First-principles data

bare β-Ga2O3(010), band of the umbrella of CH3 bonded to Si (3 modes per cell) at the reacting site after the step SiMe3(NMe2) → SiMe3* + NMe2*, 1.4 nm² cell by r²SCAN+rVV10 (remark: such values missed their lab check in r2SCAN+rVV10; the product may have lower forms) → mean harmonic wavenumber weighted by IR intensity 1264 1/cm, harmonic frequency ω of the deuterated analog (D for H) 1004 1/cm
bare Mo(110), band of the symmetric C-H stretch of CH3 bonded to C (one mode per cell) at the reacting site after the step ZnEt2 → ZnEt* + Et*, 1.1 nm² cell by r²SCAN+rVV10 (remark: such values missed their lab check in r2SCAN+rVV10; the product may have lower forms) → harmonic frequency 2964 1/cm, Morse estimate of the anharmonic vibrational wave number 2833 1/cm, harmonic frequency ω of the deuterated analog (D for H) 2131 1/cm